{"compound": "tetragonal NaYCr₂O₈ (sodium yttrium chromium oxide)", "space_group": "I-4m2", "method": "an optimally tuned hybrid (PBE-based, with a spin-orbit correction)", "calculated excess of the least direct gap over the band gap, by the optimally tuned hybrid [eV]": 0.00}
{"compound": "tetragonal lutetium oxybromide", "space_group": "P4/nmm", "method": "r²SCAN+rVV10", "density [g/cm³]": 7.74, "energy above competing phases [meV/atom]": 13, "cohesive energy [eV/atom]": 6.15}
{"compound": "triclinic CsWO₃F", "space_group": "P1", "method": "r²SCAN", "volume [Å³/atom]": 16.6}
{"compound": "tetragonal RhPb₂ intermetallic", "space_group": "I4/mmm", "method": "r²SCAN", "formation energy [eV/atom]": -0.04}